Pca2₁ HfO2 with 6.25% La on cation sites and compensating vacancies on 1.56% of O sites, dopants filling adjacent cation planes perpendicular to the b axis in turn, stress-free, Hf30La2O63 cell, uniform polarization reversal with oxygen crossing the cation planes, through Pbcm by r2SCAN+rVV10 (remark: not checked against measurements) -> switching barrier 163.3 meV per formula unit, energy of the reversed state relative to the start, with the dopants left in place -0.1 meV per formula unit, spontaneous polarization (half the charge switched along c) 66.9 μC/cm²
wurtzite GaN with Mg on 16.7% of the cation sites and Zr on 16.7% of the cation sites, (0001) film at +2% biaxial strain, one quasi-random Ga32Mg8Zr8N48 cell, uniform polarization reversal through the layered hexagonal structure by r2SCAN+rVV10 (remark: not checked against measurements) -> switching barrier 239.9 meV per formula unit, energy of the reversed state relative to the start, with the dopants left in place -0.7 meV per formula unit, spontaneous polarization (half the charge switched along c) 108.5 μC/cm²
Sc-substituted polar orthorhombic Hf0.5Zr0.5O2 with Sc on 12.5% of cation sites and 3.12% of the O sites vacant to compensate it, (001) film at 0% biaxial strain, one quasi-random Hf14Zr14Sc4O62 cell, uniform polarization reversal through the tetragonal structure by r2SCAN+rVV10 (remark: not checked against measurements) -> switching barrier 26.4 meV per formula unit, energy of the reversed state relative to the start, with the dopants left in place 7.8 meV per formula unit, spontaneous polarization (half the charge switched along c) 42.1 μC/cm²
wurtzite GaN with Mg on 12.5% of the cation sites and Ge on 12.5% of the cation sites, stress-free, one quasi-random Ga36Mg6Ge6N48 cell, lowest unconstrained path found for polarization reversal in 48 formula units by r2SCAN+rVV10 (remark: not checked against measurements) -> switching barrier 104.9 meV per formula unit
Pca2_1 HfO2:(Al,Si) with 12.5% Al and 6.25% Si on the cation sublattice and 3.12% charge-compensating V_O on the O sublattice, stress-free, one quasi-random Hf26Al4Si2O62 cell, uniform polarization reversal with the polar and spacer layers swapping roles by DFT-r2SCAN (remark: not checked against measurements; includes an atom's hop to another site) -> switching barrier 64.5 meV per formula unit, energy of the reversed state relative to the start, with the dopants left in place -18.7 meV per formula unit, spontaneous polarization (half the charge switched along c) 36.9 μC/cm²
wurtzite Al0.67Sc0.33N with Hf on 4.17% of the cation sites and C on 4.17% of the anion sites, stress-free, one quasi-random Al30Sc16Hf2C2N46 cell, uniform polarization reversal through the layered hexagonal structure by DFT-r2SCAN (remark: not checked against measurements) -> switching barrier 84.8 meV per formula unit, energy of the reversed state relative to the start, with the dopants left in place 7.4 meV per formula unit, spontaneous polarization (half the charge switched along c) 103.1 μC/cm²
wurtzite AlN with In on 12.5% of the cation sites and Y on 12.5% of the cation sites, stress-free, one quasi-random Al36In6Y6N48 cell, lowest unconstrained path found for polarization reversal in 48 formula units by DFT-PBEsol (remark: not checked against measurements) -> switching barrier 76.9 meV per formula unit
polar orthorhombic (Pca21) ZrO2 with Lu on 6.25% of the cation sites and compensating vacancies on 1.56% of the O sites, (001) film at -2% biaxial strain, one quasi-random Zr30Lu2O63 cell, uniform polarization reversal through the tetragonal structure by r2SCAN+rVV10 (remark: not checked against measurements) -> switching barrier 31.1 meV per formula unit, energy of the reversed state relative to the start, with the dopants left in place 10.3 meV per formula unit, spontaneous polarization (half the charge switched along c) 54.7 μC/cm²
polar o-Hf0.5Zr0.5O2 co-doped with cation-site Y (3.12%) and anion-site F (1.56%), stress-free, one quasi-random Zr16Hf15YO63F cell, uniform polarization reversal through the tetragonal structure by DFT-PBEsol (remark: not checked against measurements) -> switching barrier 57.3 meV per formula unit, energy of the reversed state relative to the start, with the dopants left in place 4.0 meV per formula unit, spontaneous polarization (half the charge switched along c) 52.6 μC/cm²
polar orthorhombic (Pca21) Hf0.5Zr0.5O2 with Sc on 3.12% of the cation sites and P on 3.12% of the cation sites, stress-free, one quasi-random Hf15Zr15ScPO64 cell, lowest unconstrained path found for polarization reversal in 32 formula units by DFT (LDA) (remark: not checked against measurements) -> switching barrier 38.4 meV per formula unit
HfO2:(Sc,V) in the polar Pca2₁ phase, on 3.12% and 3.12% of cation sites respectively, stress-free, one quasi-random Hf30ScVO64 cell, uniform polarization reversal through the tetragonal structure by DFT-PBEsol (remark: not checked against measurements) -> switching barrier 55.2 meV per formula unit, energy of the reversed state relative to the start, with the dopants left in place -0.7 meV per formula unit, spontaneous polarization (half the charge switched along c) 50.8 μC/cm²
Ca/O co-substituted wurtzite AlN (2.08% of cation sites Ca, 2.08% of anion sites O), stress-free, one quasi-random Al47CaN47O cell, lowest unconstrained path found for polarization reversal in 48 formula units by DFT-r2SCAN (remark: not checked against measurements) -> switching barrier 82.8 meV per formula unit